* Cs2PtC2 (P-3m1), (11-20) surface, 8.6 Å film: r2SCAN computed band gap Eg 0.80 eV
* (110) Ti2CN surface (P4/mmm), 4.3 Å film: PBE workfunction 3.26 eV
* (10-10) wurtzite zinc selenide surface, 3.4 Å film: PBEsol ionisation energy 5.72 eV [lab value: ZnSe (F-43m): ionisation energy = 6.7 eV (approximate value)]
* HfTiO4 (Pmc21), neutral O vacancy (next to 2 Ti), 24-atom cell, from the pure elements: PBEsol formation energy 6.03 eV